- Zn3Mg2SeS4 (I-4m2): AMSET (r2SCAN's bands fitted to HSE06's, with spin-orbit coupling) Seebeck coefficient calculated with AMSET at room temperature and a hole concentration of 10¹⁹ cm⁻³ 429 uV/K, inverse hole lifetime due to polar phonons in the impurity-free crystal at room temperature 76.4 per ps, relative contribution of polar optical phonons to hole scattering in the pure crystal at room temperature 86 %
- wurtzite-stannite HgCu2GeS4 (Pmn21), temperature: 300, bands: hse06, carriers: holes, doping: 19: AMSET without the carriers' screening of phonons (r2SCAN's bands fitted to HSE06's, with spin-orbit coupling) Seebeck coefficient calculated with AMSET at room temperature and a hole concentration of 10¹⁹ cm⁻³ 356 uV/K